Compound  Case  Functional  Remark  Elastic constant C44 [GPa]  Elastic constant C55 [GPa]  Elastic constant C66 [GPa]
polar Pca2₁ phase of HfO2 with 3.12 cat.% Sr and compensating vacancies on 1.56% of O sites  (111) thin film under +1% epitaxial strain, equal biaxial, one Hf31SrO63 SQS supercell, single-domain, Cartesian 1 along the longest lattice vector of the polar cell, 3 along +P with fluorite as the zero of polarization  GGA-PBEsol  not checked against measurements  84  76  112
cation-codoped polar orthorhombic HfO2 containing Si (6.25% of cation sites) and Ce (6.25% of cation sites)  cell and ions relaxed to zero stress, single Hf28Si2Ce2O64 SQS cell, single-domain state, 1 along the long axis, 3 along P measured from the fluorite phase  r2SCAN+rVV10  not checked against measurements  84  54  101
Ge-substituted Pca2₁ ZrO2, 6.25% of cation sites  (111) thin film under -2% epitaxial strain, equal biaxial, one Zr30Ge2O64 SQS supercell, single-domain, Cartesian 1 along the longest lattice vector of the polar cell, 3 along +P with fluorite as the zero of polarization  GGA-PBEsol  not checked against measurements  75  55  103
Pca21-phase Hf0.5Zr0.5O2 with tin on 6.25% of its cation sites and charge-uncompensated vacancies on 3.12% of its O sites  cell and ions relaxed to zero stress, single Hf15Zr15Sn2O62 SQS cell, single-domain state, 1 along the long axis, 3 along P measured from the fluorite phase  r2SCAN+rVV10  not checked against measurements  84  85  111
polar orthorhombic (Pca21) Hf0.5Zr0.5O2 with Y on 6.25% of the cation sites and compensating vacancies on 1.56% of the O sites  (001) film at +1% biaxial strain, one quasi-random Hf15Zr15Y2O63 cell, single domain, axis 1 the long one and 3 along the polarization as counted from fluorite  r2SCAN+rVV10  not checked against measurements  85  75  109
Nb/N co-substituted polar orthorhombic Hf0.5Zr0.5O2, Nb at 6.25% of the cation sublattice and N at 3.12% of the anion sublattice  cell and ions relaxed to zero stress, single Hf15Zr15Nb2O62N2 SQS cell, single-domain state, 1 along the long axis, 3 along P measured from the fluorite phase  HSE  not checked against measurements  93  84  124
polar orthorhombic (Pca21) ZrO2 with Al on 6.25% of the cation sites and compensating vacancies on 1.56% of the O sites  (111) film at +2% biaxial strain, one quasi-random Zr30Al2O63 cell, single domain, axis 1 the long one and 3 along the polarization as counted from fluorite  LDA  not checked against measurements  65  29  82
cation-codoped polar orthorhombic Hf0.5Zr0.5O2 containing Sc (12.5% of cation sites) and Nb (12.5% of cation sites)  cell and ions relaxed to zero stress, single Hf12Zr12Sc4Nb4O64 SQS cell, single-domain state, 1 along the long axis, 3 along P measured from the fluorite phase  LDA  not checked against measurements  88  93  133
polar orthorhombic (Pca21) Hf0.5Zr0.5O2 with Ga on 6.25% of the cation sites and compensating vacancies on 1.56% of the O sites  (001) film at -2% biaxial strain, one quasi-random Hf15Zr15Ga2O63 cell, single domain, axis 1 the long one and 3 along the polarization as counted from fluorite  LDA  not checked against measurements  78  83  129
cation-codoped polar orthorhombic ZrO2 containing In (3.12% of cation sites) and Ta (3.12% of cation sites)  cell and ions relaxed to zero stress, single Zr30InTaO64 SQS cell, single-domain state, 1 along the long axis, 3 along P measured from the fluorite phase  r²SCAN  not checked against measurements  85  81  119
o-HfO2:Zr (Pca2₁, 75% of cations) with the dopants filling successive neighbouring cation planes stacked along [010]  zero stress, Zr24Hf8O64 supercell, single domain, axis 1 ∥ long axis, axis 3 ∥ P (fluorite reference)  GGA-PBEsol  not checked against measurements  84  87  125
polar Pca2₁ phase of HfO2 with 6.25 cat.% Gd and compensating vacancies on 1.56% of O sites  (111) thin film under -1% epitaxial strain, equal biaxial, one Hf30Gd2O63 SQS supercell, single-domain, Cartesian 1 along the longest lattice vector of the polar cell, 3 along +P with fluorite as the zero of polarization  LDA  not checked against measurements  91  92  131
polar Pca2₁ phase of Hf0.5Zr0.5O2 with 9.38 cat.% Be and compensating vacancies on 4.69% of O sites  cell and ions relaxed to zero stress, single Zr15Hf14Be3O61 SQS cell, single-domain state, 1 along the long axis, 3 along P measured from the fluorite phase  r²SCAN  not checked against measurements  72  73  91
polar Pca2₁ phase of HfO2 with 6.25 cat.% Eu and compensating vacancies on 1.56% of O sites  cell and ions relaxed to zero stress, single Hf30Eu2O63 SQS cell, single-domain state, 1 along the long axis, 3 along P measured from the fluorite phase  LDA  not checked against measurements  90  88  126
polar Pca2₁ phase of ZrO2 with 3.12 cat.% Ba and compensating vacancies on 1.56% of O sites  (001) thin film under 0% epitaxial strain, equal biaxial, one Zr31BaO63 SQS supercell, single-domain, Cartesian 1 along the longest lattice vector of the polar cell, 3 along +P with fluorite as the zero of polarization  r²SCAN  not checked against measurements  83  76  108
Ti-substituted Pca2₁ Hf0.5Zr0.5O2, 6.25% of cation sites  (001) thin film under +2% epitaxial strain, equal biaxial, one Hf15Zr15Ti2O64 SQS supercell, single-domain, Cartesian 1 along the longest lattice vector of the polar cell, 3 along +P with fluorite as the zero of polarization  LDA  not checked against measurements  82  67  109